SCAN predicts that InAuZrCl6 (space group P3m1) (remark: doubtful: the cell and its end members may not have kept one structure) has an energy of mixing ΔE_mix (reference states: In2ZrCl6 and Au2ZrCl6, both in space group P-3m1) of -2.688 meV per atom.